Computed values

- Ba2Ca4AlPb [P-1]: r²SCAN average bond length from Pb to its 9 closest atoms 3.512 Å